HSE predicts that GeO(SeO4) (C2/c) has a HSE06 Fermi surface complexity factor for electrons of 1, a minimum eigenvalue of the electron effective mass tensor at the HSE06 level of 0.38 m_e, a maximum eigenvalue of the electron effective mass tensor at the HSE06 level of 0.49 m_e, a smallest HSE06 direct gap between the first and second conduction bands near the band edge of 1.45 eV, an assured HSE06 conduction-band complexity factor of 1 and an assured DOS mass md* for electrons from HSE06 of 0.42 m_e.
HSE06+D3 gives NdYSeS2 (Pnma) a density of 5.57 g/cm3 and an energy above the convex hull of competing phases of -16 meV/atom.
r²SCAN predicts that CsZr11Al3Sb2 (P4/mmm) has a total magnetic moment per atom of 0.0 μB per atom.
an estimate of Ce³⁺'s light (r2SCAN+U ΔSCF and a learned potential's force constants, scaled to measurement) predicts that SrCaBN2Cl (Pnma) has an estimated Eem (Ce³⁺, 5d→4f) of 2.45 eV.
r²SCAN gives La2TaVO6 (11-2) (P21/c) a specific surface energy of 1.0 J m⁻².
r²SCAN predicts that interstitial hydrogen (H_i) in Ni16GaSi31 (I-43m) has an interstitial hydrogen binding energy of -1.76 eV, a relaxation volume of one H interstitial of 5.0 Å³ and a H-induced change in net cell magnetic moment (one atom added) of 0.00 μB.
r²SCAN gives LaScHf2N4 (R-3m) a total magnetic moment per atom of 0.0 μB per atom.
r²SCAN predicts that Re3TcGa2Al2Si4 (100) (P4mm) has a specific surface energy of 2.5 J m⁻².
r²SCAN gives Ba3Ca4H12BrCl (P-6) a V/N of 16 Å^3/atom.
r²SCAN predicts that a neutral vacancy on the carbon sublattice (v_C) in Ti2V2GaAlC2 (P-6m2) (C-rich) has a formation enthalpy of 3.0 eV.
r2SCAN+U predicts that Sc7W3O20 (P2/c) has a shear modulus of 72 GPa and an E of 191 GPa.
HSEsol gives TlAg3Zn8Al4Te16 (P-4m2) a total magnetic moment per atom of 0.0 μB per atom.
r2SCAN+rVV10 predicts that NaTi5O4 (R3m) has a shear modulus of 108 GPa and an E of 266 GPa.
r²SCAN predicts that Zr3WRe5 (11-26) (R-3m) has a specific surface energy of 3.1 J m⁻².
r²SCAN predicts that WPd2Ag (P63/mmc) has a V/N of 16 Å^3/atom.
HSE gives AlVO(PO4) (C2/c) a total magnetic moment per atom of 0.0 μB per atom.